First-principles data

r²SCAN predicts that GaAlSe3 (Cc) (remark: doubtful) has an effective mass of electrons of 0.28 m0.
TASK gives SnHf2GeO8 (I-4m2) an effective mass of electrons of 0.52 m0.